CdFr₂Te₂ [Ibam, #72], substitutional Cu impurity at the Cd site, 1 of 6 replaced by r²SCAN50 (remark: doubtful) => calculated maximum bandgap in the neighbourhood of the Fermi energy 4.058 eV
SSe₂Sr₃ [P-3m1, #164] by DSH => calculated maximum bandgap in the neighbourhood of the Fermi energy 3.963 eV, calculated energy gap between occupied and unoccupied states 3.963 eV
La2OS2 [Ibam], F substituting for O, 1 in 6 by HSE06 => calculated maximum bandgap in the neighbourhood of the Fermi energy 1.811 eV, calculated energy gap between occupied and unoccupied states 0.000 eV
Ca₃GeN₃ [R-3, #148], neutral N-site vacancy, calculated in a cell of 28 atoms by evGW@r²SCAN => calculated maximum bandgap in the neighbourhood of the Fermi energy 1.212 eV, calculated energy gap between occupied and unoccupied states 1.212 eV